Computed values

| compound | symmetry | method | remark | result |
|---|---|---|---|---|
| MoO3 | P63/m | DFT-r2SCAN | - | vibrational Helmholtz energy A_vib at 50 K 76 meV per atom; vibrational Helmholtz energy A_vib at 100 K 74 meV per atom; vibrational Helmholtz energy A_vib at 200 K 64 meV per atom; vibrational Helmholtz energy A_vib at 298 K 47 meV per atom; vibrational Helmholtz energy A_vib at 600 K -39 meV per atom; vibrational Helmholtz energy A_vib at 1000 K -207 meV per atom |
| TeSe2 | C2 | r2SCAN+rVV10 | without LO-TO splitting | top zone-centre optical mode 195 cm^-1 |
| AgHgPS4 | Pc | DFT-r2SCAN | signs depend on the cell's orientation | d11 coefficient for second-harmonic generation 42.0 pm/V; d32 coefficient for second-harmonic generation 35.3 pm/V; d31 coefficient for second-harmonic generation -28.9 pm/V; d13 coefficient for second-harmonic generation -20.9 pm/V; d12 coefficient for second-harmonic generation -16.5 pm/V; d33 coefficient for second-harmonic generation 3.20 pm/V |
| Cu3NbSeS3 | R3m | DFT-r2SCAN | - | vibrational Helmholtz energy A_vib at 50 K 36 meV per atom; vibrational Helmholtz energy A_vib at 100 K 33 meV per atom; vibrational Helmholtz energy A_vib at 200 K 15 meV per atom; vibrational Helmholtz energy A_vib at 298 K -13 meV per atom; vibrational Helmholtz energy A_vib at 600 K -140 meV per atom; vibrational Helmholtz energy A_vib at 1000 K -368 meV per atom |